{"formula": "ordered Cd₀.₂₅Hg₀.₂₅Zn₀.₅Te₀.₂₅Se₀.₇₅", "sg": "Pm", "xc": "DFT (PBEsol)", "V/N [Å³ per atom]": 26.8}
{"formula": "MgHgI2", "sg": "P63/mmc", "case": "neutral Hg vacancy, 32-atom cell, from the pure elements", "xc": "DFT (PBEsol)", "energy of formation [eV]": -0.32}
{"formula": "In2TiO3", "sg": "Pnma", "case": "(100) surface, 12.0 Å film", "xc": "DFT (r2SCAN)", "⟨dNN⟩ [Å]": 2.002, "film thickness measured between the outermost atomic centers [Å]": 12.49, "minimum interatomic distance [Å]": 1.791}
{"formula": "NaZnAsO4", "sg": "I-4", "case": "(100) surface, 7.7 Å film", "xc": "hybrid DFT (HSE06)", "electron affinity [eV]": 3.73}